- HCOOH* → HCOO* + H* on Ru(10$\bar{1}$5) with 2.4 nm⁻² of preadsorbed N,N'-dimethylacetamidinate, 1.69 nm² cell, Me-amd: N,N'-dimethylacetamidinate: rev-vdW-DF2 (remark: this method missed its lab check on clean surfaces' barriers) activation energy from the adsorbed reactant 0.24 eV, reverse E$_{a}$ relative to isolated adsorbed products 1.43 eV
- amorphous indium gallium zinc oxide with an atomic ratio of In:Ga:Zn = 1:3:6, Ga atom (bonded to 4 O; to 5 O without the defect; 2.17 Å from the defect) at an O vacancy (charge +2; the missing O was bonded to 1 In, 1 Ga and 2 Zn; nearest metals Ga at 2.2 Å, Zn at 2.2 Å, Zn at 2.3 Å, In at 2.5 Å and Zn at 2.9 Å): HSE06 on r2SCAN geometries (remark: such values missed their lab check; a learned potential made the glass) ⁷¹Ga NMR quadrupolar coupling parameter C_Q 21.8 MHz
- gaseous IrI(CO)3, name: tricarbonyliodoiridium: binary-encounter-Bethe (BEB) theory on G0W0 levels//ωB97X-D3(BJ) (remark: not checked against measurements) total ionization cross section at an incident electron energy of 10 eV 0.607 Å², total ionization cross section at an incident electron energy of 12 eV 2.24 Å², total ionization cross section at an incident electron energy of 15 eV 4.81 Å², total ionization cross section at an incident electron energy of 20 eV 8.73 Å², total ionization cross section at an incident electron energy of 30 eV 14.8 Å², total ionization cross section at an incident electron energy of 50 eV 19.5 Å²
- (001) surface of monoclinic ZrO$_{2}$, bare and reconstructed, recoil ejection of Zr from the surface, kick along the outward normal to the Zr atom, which has 5 Zr-O bonds to the surface and lies 0.92 Å below the highest atom, 1.07 nm² cell at 0 K, one trajectory after a recoil of 12.57 eV, the departing fragment being the kicked atoms with any ligands that hung on them, less any that have broken away: r2SCAN molecular dynamics (remark: may be off, as the trajectory didn't conserve energy well) local magnetic moment of the ejected fragment (atomic spheres) at 10.17 fs 0.00 μ_B, local magnetic moment of the ejected fragment (atomic spheres) at 22.06 fs 0.00 μ_B, local magnetic moment of the ejected fragment (atomic spheres) at 35.79 fs 0.00 μ_B, local magnetic moment of the ejected fragment (atomic spheres) at 48.92 fs 0.00 μ_B, local magnetic moment of the ejected fragment (atomic spheres) at 66.3 fs 0.00 μ_B, local magnetic moment of the ejected fragment (atomic spheres) at 86.32 fs 0.00 μ_B